First-principles data

## L12 Pt3Ag
r2SCAN results
modulus of rigidity: 64 GPa
elastic modulus: 176 GPa

## Cs3TlBi2 (space group Ibam)
r²SCAN+rVV10 results
modulus of rigidity: 5 GPa
elastic modulus: 14 GPa

## YCu2O4 (yttrium copper oxide) (space group C2/c)
r²SCAN+U results
modulus of rigidity: 72 GPa
elastic modulus: 191 GPa

## K2Pb2Ge2O7 (space group P-3)
r2SCAN results
modulus of rigidity: 24 GPa
elastic modulus: 61 GPa

## Y4SeS2 (space group R-3m)
r2SCAN results
modulus of rigidity: 42 GPa
elastic modulus: 106 GPa

## Cu6InO8 (copper indium oxide) (space group Fm-3m)
r2SCAN results
modulus of rigidity: 41 GPa
elastic modulus: 114 GPa

## Hf4Co7Ge6 (hafnium cobalt germanide) (space group Im-3m)
r2SCAN results
modulus of rigidity: 111 GPa
elastic modulus: 274 GPa

## Y3GaO (space group Cmcm)
r²SCAN+rVV10 results
modulus of rigidity: 59 GPa
elastic modulus: 144 GPa

## K3SmBr6 (potassium samarium bromide) (space group R3)
r²SCAN+rVV10 results
modulus of rigidity: 5 GPa
elastic modulus: 12 GPa

## tantalum(IV) telluride (space group P63/mmc)
LDA results
modulus of rigidity: 22 GPa
elastic modulus: 57 GPa

## La4Ge2Bi (space group I-42d)
r²SCAN+rVV10 results
modulus of rigidity: 28 GPa
elastic modulus: 70 GPa

## MnP-type iron monoarsenide
r2SCAN results
modulus of rigidity: 87 GPa
elastic modulus: 200 GPa